Calculated properties

solid Sn(C5H8NS2)(tBu)2Cl (C5H8NS2 has SMILES S=C([S-])N1CCCC1), molecular crystal, space group P21/c, 8 formula units per primitive cell, an ordered model of a disordered crystal
functional: rev-vdW-DF2
mean Sn-Cl bond length: 2.519 Å
mean Sn-S bond length: 2.685 Å
mean Sn-C bond length: 2.234 Å
shortest intermolecular H-H contact: 2.13 Å
shortest intermolecular C-H contact: 2.76 Å
shortest intermolecular S-C contact: 3.46 Å